{"compound": "Au₃Ag₃In₂", "space_group": "P3m1, #156", "system": "V_In⁰ center (next to 3 Ag and 6 In), 32-atom supercell, elemental reference states", "method": "DFT (r2SCAN)", "formation energy [eV]": -0.27}